Ba3Cu2Sc2O5S2 [I4/mmm] / r2SCAN meta-GGA / distance between the nearest scandium and oxygen atoms: 1.98 Å / distance between the nearest copper and sulfur atoms: 2.43 Å / distance between the nearest barium and oxygen atoms: 2.69 Å
Hf4Zn3In [Pmmm] / r2SCAN meta-GGA / distance between the nearest hafnium and zinc atoms: 2.87 Å / distance between the nearest hafnium and indium atoms: 2.94 Å
La5Ru3Ga2 [I213] / r2SCAN meta-GGA / distance between the nearest ruthenium and gallium atoms: 2.63 Å / distance between the nearest lanthanum and ruthenium atoms: 2.80 Å
scandium niobium boride ScNb2B4 [No. 71] / r2SCAN meta-GGA / closest B–B contact distance: 1.83 Å / distance between the nearest niobium and boron atoms: 2.41 Å / distance between the nearest scandium and boron atoms: 2.48 Å
Pb3GeBr8 [R-3m] / r²SCAN+rVV10 / distance between the nearest germanium and bromine atoms: 2.87 Å / distance between the nearest lead and bromine atoms: 3.03 Å
calcium gold germanide Ca3Au8Ge3 [No. 12] / r2SCAN meta-GGA / distance between the nearest gold and germanium atoms: 2.49 Å / distance between the nearest calcium and gold atoms: 3.07 Å
MoNi3Pt2 intermetallic [No. 12] / r2SCAN meta-GGA / closest Ni–Ni contact distance: 2.41 Å / distance between the nearest nickel and platinum atoms: 2.52 Å / distance between the nearest molybdenum and nickel atoms: 2.55 Å
Tl2CuI2F2 [No. 2] / r²SCAN+rVV10 / distance between the nearest copper and fluorine atoms: 1.86 Å / distance between the nearest thallium and fluorine atoms: 2.68 Å / distance between the nearest copper and iodine atoms: 2.71 Å
CaAl2GeO6 [No. 15] / r2SCAN meta-GGA / distance between the nearest germanium and oxygen atoms: 1.74 Å / distance between the nearest aluminum and oxygen atoms: 1.79 Å / distance between the nearest calcium and oxygen atoms: 2.35 Å
Li2U3O7(PO4)2 [No. 141] / r2SCAN meta-GGA / distance between the nearest phosphorus and oxygen atoms: 1.54 Å / distance between the nearest uranium and oxygen atoms: 1.77 Å / distance between the nearest lithium and oxygen atoms: 1.86 Å
CaCu2Al5 [Immm] / r2SCAN meta-GGA / distance between the nearest copper and aluminum atoms: 2.38 Å / distance between the nearest calcium and copper atoms: 3.12 Å
strontium magnesium tin nitride SrMg3SnN4 [No. 88] / r2SCAN meta-GGA / distance between the nearest magnesium and nitrogen atoms: 2.04 Å / distance between the nearest tin and nitrogen atoms: 2.05 Å / distance between the nearest strontium and nitrogen atoms: 2.85 Å
lithium cobalt titanium selenide LiCoTiSe3 [No. 11] / r2SCAN meta-GGA / distance between the nearest cobalt and selenium atoms: 2.36 Å / distance between the nearest titanium and selenium atoms: 2.50 Å / distance between the nearest lithium and selenium atoms: 2.59 Å
Np2Cl8F [No. 2] / r²SCAN+rVV10 / distance between the nearest neptunium and fluorine atoms: 2.27 Å / distance between the nearest neptunium and chlorine atoms: 2.47 Å
ZrTi6Bi6 intermetallic [No. 191] / r2SCAN meta-GGA / closest Ti–Ti contact distance: 2.90 Å / distance between the nearest titanium and bismuth atoms: 2.93 Å / distance between the nearest zirconium and bismuth atoms: 3.00 Å
ScPt6Sb [P4/mmm] / r2SCAN meta-GGA / closest Pt–Pt contact distance: 2.81 Å / distance between the nearest scandium and platinum atoms: 2.81 Å / distance between the nearest platinum and antimony atoms: 2.83 Å
Sc6PdSn2 intermetallic [No. 189] / r2SCAN meta-GGA / distance between the nearest scandium and palladium atoms: 2.71 Å / distance between the nearest scandium and tin atoms: 3.06 Å
La2AgIn8 intermetallic [No. 123] / r2SCAN meta-GGA / distance between the nearest silver and indium atoms: 2.87 Å / closest In–In contact distance: 3.10 Å / distance between the nearest lanthanum and indium atoms: 3.33 Å
Hf4RhZn [P4/mmm] / r2SCAN meta-GGA / distance between the nearest hafnium and rhodium atoms: 2.82 Å / distance between the nearest hafnium and zinc atoms: 2.89 Å
lead cadmium tin bromide PbCdSnBr6 [No. 102] / r²SCAN+rVV10 / distance between the nearest cadmium and bromine atoms: 2.77 Å / distance between the nearest tin and bromine atoms: 2.95 Å / distance between the nearest lead and bromine atoms: 3.00 Å
Sc3As2Te [No. 139] / r2SCAN meta-GGA / distance between the nearest scandium and arsenic atoms: 2.67 Å / distance between the nearest scandium and tellurium atoms: 2.81 Å
Sc2ZrZn intermetallic [No. 99] / r2SCAN meta-GGA / distance between the nearest scandium and zinc atoms: 2.87 Å / distance between the nearest zirconium and zinc atoms: 2.93 Å / distance between the nearest scandium and zirconium atoms: 3.17 Å
Cs2K2CdSb2 [R-3m] / r²SCAN+rVV10 / distance between the nearest cadmium and antimony atoms: 2.65 Å / distance between the nearest potassium and antimony atoms: 3.70 Å / distance between the nearest cesium and antimony atoms: 3.83 Å
lead europium oxide Pb2Eu2O7 [No. 227] / r2SCAN meta-GGA / distance between the nearest lead and oxygen atoms: 2.16 Å / distance between the nearest europium and oxygen atoms: 2.33 Å
cesium beryllium selenide Cs2Be3Se4 [No. 72] / r2SCAN meta-GGA / distance between the nearest beryllium and selenium atoms: 2.27 Å / distance between the nearest cesium and selenium atoms: 3.62 Å
Pd13Al2 [P-1] / r2SCAN meta-GGA / distance between the nearest palladium and aluminum atoms: 2.64 Å / closest Pd–Pd contact distance: 2.67 Å
half-Heusler MgAuSn [F-43m] / r2SCAN meta-GGA / distance between the nearest gold and tin atoms: 2.79 Å / distance between the nearest magnesium and gold atoms: 2.79 Å
Pt2FeGa intermetallic [No. 139] / r2SCAN meta-GGA / distance between the nearest platinum and iron atoms: 2.70 Å / distance between the nearest platinum and gallium atoms: 2.70 Å
TlHoS2 [R-3m] / r²SCAN+rVV10 / distance between the nearest holmium and sulfur atoms: 2.73 Å / distance between the nearest thallium and sulfur atoms: 3.21 Å
C6H5Cu2N5 [No. 14] / r²SCAN+rVV10 / distance between the nearest nitrogen and hydrogen atoms: 1.01 Å / distance between the nearest carbon and hydrogen atoms: 1.08 Å / distance between the nearest carbon and nitrogen atoms: 1.17 Å / distance between the nearest copper and nitrogen atoms: 1.90 Å
Ba8Sb5S [No. 82] / r²SCAN+rVV10 / distance between the nearest barium and sulfur atoms: 3.31 Å / distance between the nearest barium and antimony atoms: 3.44 Å
platinum rhodium telluride Pt3RhTe8 [No. 166] / r²SCAN+rVV10 / distance between the nearest rhodium and tellurium atoms: 2.65 Å / distance between the nearest platinum and tellurium atoms: 2.67 Å